orthorhombic Al4CuZr2 [Cmcm, no. 63]
functional: r2SCAN meta-GGA
calculated band-gap energy: 0.0 eV

LaPt2Ag2 [I4/mmm]
functional: r2SCAN meta-GGA
calculated band-gap energy: 0.0 eV

orthorhombic YRb2F5 [Pnma, no. 62]
functional: r2SCAN meta-GGA
calculated band-gap energy: 7.6 eV

C14 Laves phase Au2K
functional: r2SCAN meta-GGA
calculated band-gap energy: 0.0 eV

orthorhombic CsCmMo2O8 [Pccm, no. 49]
functional: HSE06 hybrid DFT
calculated band-gap energy: 4.9 eV

monoclinic Zn2PbRb2S4 [C2/m, no. 12]
functional: HSE06 hybrid DFT
calculated band-gap energy: 2.3 eV

rhombohedral Cr3MnCs2F12 [R-3m, no. 166]
functional: HSE06 hybrid DFT
calculated band-gap energy: 0.0 eV

triclinic ReLi6O6 [P-1, no. 2]
functional: r2SCAN meta-GGA
calculated band-gap energy: 0.3 eV

tetragonal SnZnAu2Li4 [P-4m2, no. 115]
functional: HSE06 hybrid DFT
calculated band-gap energy: 0.0 eV

monoclinic P4O3S6 [P21/m, no. 11]
functional: HSE06 hybrid DFT
calculated band-gap energy: 4.1 eV

monoclinic C4H2CuN2O2 [C2/c, no. 15]
functional: HSE06 hybrid DFT
calculated band-gap energy: 3.8 eV

monoclinic RhCoHf2Sb2 [Pm, no. 6]
functional: HSE06 hybrid DFT
calculated band-gap energy: 1.1 eV

C9H10BF3N3P [P21]
functional: HSE06 hybrid DFT
calculated band-gap energy: 4.1 eV

hexagonal PdNiLa2Ge2 [P-6m2, no. 187]
functional: HSE06 hybrid DFT
calculated band-gap energy: 0.0 eV

monoclinic TcLaO4Br [C2/m, no. 12]
functional: HSE06 hybrid DFT
calculated band-gap energy: 1.8 eV

monoclinic CsRbCl2O6 [C2/c, no. 15]
functional: r2SCAN meta-GGA
calculated band-gap energy: 6.1 eV

monoclinic NpRbCl4 [C2/c, no. 15]
functional: r2SCAN+rVV10
calculated band-gap energy: 0.6 eV

monoclinic ZnCa2Sb2 [P21/c, no. 14]
functional: HSE06 hybrid DFT
calculated band-gap energy: 0.8 eV

monoclinic RhInCl6 [C2, no. 5]
functional: HSE06 hybrid DFT
calculated band-gap energy: 3.4 eV

Sr2CoTaO6 [C2/m]
functional: r2SCAN+U
calculated band-gap energy: 2.6 eV

monoclinic FeCdF5 [C2/c, no. 15]
functional: HSE06 hybrid DFT
calculated band-gap energy: 4.6 eV

monoclinic Sn2Zn4Y3 [C2/m, no. 12]
functional: r2SCAN meta-GGA
calculated band-gap energy: 0.0 eV

triclinic Ti5VP6O24 [P1, no. 1]
functional: HSE06 hybrid DFT
calculated band-gap energy: 1.4 eV

tetragonal AlRu5Ti4 [P4/mmm, no. 123]
functional: r2SCAN meta-GGA
calculated band-gap energy: 0.0 eV

tetragonal CuAg2SiS4 [I-4, no. 82]
functional: HSE06 hybrid DFT
calculated band-gap energy: 0.0 eV

monoclinic ZrAg2Te3 [C2/m, no. 12]
functional: r2SCAN+rVV10
calculated band-gap energy: 0.6 eV

orthorhombic PdNiBa2O5 [Cmc21, no. 36]
functional: r2SCAN+U
calculated band-gap energy: 0.0 eV

monoclinic Ti4Se5S [C2/m, no. 12]
functional: HSE06 hybrid DFT
calculated band-gap energy: 0.0 eV

orthorhombic Pb3O5S [Cmc21, no. 36]
functional: HSE06 hybrid DFT
calculated band-gap energy: 3.7 eV

rhombohedral Rh3Tl2LiF12 [R-3m, no. 166]
functional: r2SCAN meta-GGA
calculated band-gap energy: 1.7 eV

tetragonal AgYF4 [I41/amd, no. 141]
functional: HSE06 hybrid DFT
calculated band-gap energy: 4.7 eV

monoclinic ThFeBr6 [C2/c, no. 15]
functional: r2SCAN+U+rVV10
calculated band-gap energy: 3.0 eV